With PBEsol, we obtain for cubic δ-bismuth sesquioxide (remark: doubtful) an average DOS within approximately ±0.2 eV of the Fermi level of 0.404 states/eV per atom.
Calculations on manganese(II) metavanadate (C2/m) with PBE yield a hole conductivity effective mass (directional harmonic mean) of 2.554 mₑ and a largest atomic spin magnetic moment of 4.217 μB.
With PBE, we obtain for HfZr2NbO8 (Pmm2) (+3.6% biaxial strain in the (001) plane) an average volume per atom of 12 Å^3/atom.
Calculations on Pb₂ZrSnO₆ (Cm) with r2SCAN yield an electron effective mass m* of 0.35 mₑ.
Calculations on NaCuO (F-43m) with PBE yield a crystal density of 4.452 g/cm³, a mean distance to the closest neighbouring atom of 2.316 Å, a unit-cell edge length a of 5.348 Å and an average Cu-site bond length (4 nearest neighbors) of 2.316 Å.
Calculations on GaAlSb2 (P3m1) with PBE yield a Voigt–Reuss–Hill shear modulus of 27.02 GPa, an E_VRH of 67.84 GPa, a second-order elastic constant C11 of 86.68 GPa, a second-order elastic constant C12 of 30.03 GPa, a second-order elastic constant C13 of 20.15 GPa and a second-order elastic constant C33 of 102.3 GPa.
With WC, we obtain for HfMoTiO₆ (P3m1) a largest atomic spin magnetic moment of 1.315 μB.
Calculations on Ba₂SrTi₃O₉ (P3m1) with HSEsol yield a computed minimum direct band gap of 4.079 eV.